compound & method & remark & log10 of the forward rate coefficient in s⁻¹ at 200 °C & log10 of the forward rate coefficient in s⁻¹ at 300 °C & log10 of the forward rate coefficient in s⁻¹ at 400 °C & log10 of the reverse rate constant in s⁻¹ at 300 °C, per site at unit coverages \\
\hline
the reaction SiFI2* → SiFI* + I* on Si/Ti-terminated Ti5Si3(0001) & harmonic transition-state theory on RPBE//rev-vdW-DF2 & the program warned about an electronic state; the barrier may be far too high, as the path may not begin at the reactant's lowest pose & 6.0 & 7.2 & 8.0 & -3.7 \\